DFT results

Crystal  Space group  System  Theory  Ionisation energy [eV]
HfNb3O6  R-3  (10-11) surface, ending in O over O and HfNb, from the bulk band edges  HSE06 hybrid DFT  4.69
Ga2SiTe  I-42d  (101) surface, ending in half a plane of Ga over Te, from the bulk band edges  HSE06 hybrid DFT  4.88
Sb2Te2S  Pnma, orthorhombic  (011) face, terminated by Te over Sb, from the bulk band edges  r²SCAN+rVV10  4.99
CaMgP2O7  P-1, triclinic  (101) face, terminated by 2 O over Mg, from the bulk band edges  r2SCAN meta-GGA  7.85